First-principles data

1. manganese ditelluride in P3̄m1, point defect Ti_Mn, 1 in 9: DFT-HSE06 (remark: doubtful: the k-mesh, or the interpolation on it, may be too coarse) net magnetic moment of the simulation cell (spin only) 25.57 Bohr magnetons
2. ScInAl2N4 in Pmm2, Cd substituting for Al (site 1 of 2), 1 in 8: MVS (remark: doubtful) net magnetic moment of the simulation cell (spin only) 0.366 Bohr magnetons, largest atomic spin magnetic moment 0.040 Bohr magnetons
3. ZrTiSe₄ in P2/m, point defect Gd_Ti, 1 in 4: rVV10 length of lattice vector a 6.065 Å, length of lattice vector b 3.789 Å, c lattice constant 6.556 Å, average distance from the dopant site to its 6 nearest neighbors 2.857 Å, relative change in volume per atom 3.555 %
4. LaIrAl₃ in I4mm: DFT-PBEsol density of states within about 0.4 eV of the Fermi energy 0.613 states/eV per atom
5. Ga₃Al₂P₄Sb in Cm: DFT-HSE06 length of lattice vector a 13.13 Å, length of lattice vector b 3.961 Å, c lattice constant 9.697 Å, ρ 3.851 g/cm3, mean nearest-neighbour (NN) spacing 2.392 Å, conventional unit-cell parameter β 119.5 deg
6. Ru₄Ni in Immm, (110) surface, 8.6 Å film: r2SCAN+rVV10 WF 5.15 eV
7. Nb₄Al₂CN in P3̄m1, point defect Ta_Nb (next to 3 C), 1 in 16: DFT-PBEsol density of states within about 0.4 eV of the Fermi energy 0.397 states/eV per atom
8. Hf₂Zr₂MoWIr₂ in P4̄m2: r2SCAN-L density of states within about 0.4 eV of the Fermi energy 0.832 states/eV per atom, mixing enthalpy with respect to F4̄3m HfZrMoIr and F4̄3m HfZrWIr 0.439 meV per atom